Calculated properties

| Crystal | Space group | System | Theory | E_vac − EF [eV] |
|---|---|---|---|---|
| GeNiPtSi | Pmn2₁ | (100) facet, 10.7 Å film | r2SCAN meta-GGA | 4.84 |
| anti-CdI2-type OTi₂ | - | (101̄0) facet, 15.3 Å film | DFT (PBEsol) | 3.70 |
| Cu3Al4 | C2/m | (100) surface, 17.4 Å film | r2SCAN meta-GGA | 4.36 |
| AlCo₂Ni | I4/mmm | (100) facet, 5.3 Å film | DFT (PBE) | 4.51 |